ScMn₂ Laves phase by SCAN -> m_spin(Mn) 3.21 Bohr magnetons